L12 SnNi₃ (space group Pm3̄m)
functional: WC
DOS near E_F (about ±0.4 eV): 0.860 states/eV per atom

InCoRhSc (space group F4̄3m)
functional: PBEsol
DOS near E_F (about ±0.4 eV): 0.460 states/eV per atom

Mo₃TaS₇Se (space group P3m1), Cl replacing Se (ClSe), 1 in 4
functional: rVV10
DOS near E_F (about ±0.4 eV): 0.319 states/eV per atom

MgCu2O3 (space group Pmmn)
functional: r2SCAN
DOS near E_F (about ±0.4 eV): 0.351 states/eV per atom

Hf2Si (space group I4/mcm), Cd substituting for Si, 12.5% Cd
functional: HSE06
DOS near E_F (about ±0.4 eV): 0.411 states/eV per atom

TaMo2Si2C5 (space group P3m1), neutral C vacancy (site 2 of 5), 40-atom cell
functional: r2SCAN
DOS near E_F (about ±0.4 eV): 0.459 states/eV per atom

D019 Ir₃Mo, Ta replacing Mo (TaMo), 1 in 6
functional: HSE06
DOS near E_F (about ±0.4 eV): 0.447 states/eV per atom

Mg14AgIn (space group P4/mmm)
functional: r²SCAN+rVV10
DOS near E_F (about ±0.4 eV): 0.393 states/eV per atom